DFT results

alpha-MoO<sub>3</sub>, Au atom occupying a Mo lattice site, dopant: Au, 25%; r2SCAN+rVV10; lattice constant a 13.26 Å; lattice constant b 3.778 Å; lattice constant c 3.901 Å; mean distance from the doped site to its 4 nearest neighbours 1.942 Å; change in volume per atom -1.262 %
CaNiO<sub>3</sub> (space group #167), Na atom occupying a Ca lattice site, 1 out of 8; r2SCAN; substitution energy 5.19 eV
ordered Ta<sub>0.2</sub>Nb<sub>0.8</sub>C (space group #166); HSE06; density of states within about 0.4 eV of the Fermi level 0.298 states/eV per atom
trigonal K2RuF6 (space group P-3m1); PBEsol; density of states within about 0.4 eV of the Fermi level 0.455 states/eV per atom; spin polarisation near the Fermi level -99.60 %; largest spin moment on one atom 1.251 μB
Hf<sub>2</sub>Zr<sub>2</sub>CN<sub>3</sub> (space group #166), neutral Hf vacancy, simulation box of 32 atoms; r2SCAN; mean outward shift of the defect site's first shell of neighbours 0.122 Å; largest shift of a host atom 0.124 Å
PtCu<sub>3</sub>Al<sub>3</sub> (space group #160), neutral antisite Pt on the Al sublattice (next to 6 Al and 6 Cu), 28-atom supercell, referenced to the pure elements; r2SCAN (remark: doubtful); formation energy -1.15 eV
beta-PbO<sub>2</sub> (space group #136), Mg atom occupying a Pb lattice site, 1 out of 8; r2SCAN; lattice constant a 4.965 Å; lattice constant c 3.373 Å; mean distance from the doped site to its 6 nearest neighbours 2.100 Å; change in volume per atom -1.733 %
PtSbSe (010) surface (space group #31), 10.3 Å thick film; r2SCAN; mean distance to the nearest neighbour 2.531 Å; distance between the film's outermost nuclei 9.768 Å; shortest distance between two atoms 2.412 Å
CaInF<sub>6</sub> (001) surface (space group #225), 12.9 Å thick film; vdW-DF3-opt1 (remark: doubtful: it includes the strain energy of another functional's geometry); surface energy 0.33 J/m²
PtAu (space group #123); EAM (force field); volume 17.1 Å³ per atom
K<sub>2</sub>PdS<sub>2</sub> (space group #36); PBEsol; bulk modulus 36 GPa
Cu2MnSiSe4 (space group I-42m), B substituting for Si, 1 in 4; HSE06; calculated widest gap near the Fermi level 1.641 eV; calculated gap between filled and empty levels 0.000 eV; net spin moment of the cell 19 μB; largest spin moment on one atom 4.466 μB
K<sub>2</sub>NaIrH<sub>6</sub> (space group #225); SevenNet-l3i5 (machine-learned potential); shear modulus (Hill average) 17.10 GPa; Young's modulus (Hill average) 44.04 GPa; elastic constant C11 57.36 GPa; elastic constant C12 23.20 GPa; elastic constant C44 17.11 GPa; Poisson's ratio (Hill average) 0.288
In3P2As (space group P1), Si substituting for P (site 1 of 3), 1 in 12; r2SCAN; lattice constant a 5.971 Å; lattice constant b 7.314 Å; lattice constant c 8.459 Å; mean distance from the doped site to its 4 nearest neighbours 2.563 Å; change in volume per atom 0.364 %
Cs2RbMnO4 (space group Imm2), (100) surface, 6.3 Å film; PBEsol; magnetic moment 0.25 μB per atom
CuC2NH2Br, Te substituting for Br in a sheet, 16.7% Te; r2SCAN; net spin moment of the cell 1 μB; largest spin moment on one atom 0.228 μB